Computed values

Within DFT-r2SCAN, Nb2O3 (diniobium trioxide) (space group #15) is found to have an atomic volume of 12 Å³ per atom.

Within r2SCAN+rVV10, Sn15In31NbSbTe16 (space group #1) (remark: the magnetic order is undecided) is found to have a maximum local magnetic moment of 1.67 μB, a magnetic polarization J of 0.00 T, an absolute value of the spin polarization at E_F of 0.00 % and a lowest energy among non-FM spin configurations, referenced to FM of -1 meV per magnetic atom.